Simulation summary

The zinc–zinc complex ($\mathrm{Zn_{Si}}$–$\mathrm{Zn_{Si}}$) in Si (charge 0, spin 1, about D3d symmetry, nucleus: Si with 4 Si at 2.36 Å, 2.36 Å from the atom with the most spin, mean of 6 alike) was studied in r2SCAN on HSE06 geometries (remark: the ground state is unsure; probably depends on the cell's size), where its site spin magnetisation (Voronoi-cell integration) equals 0.009 electrons.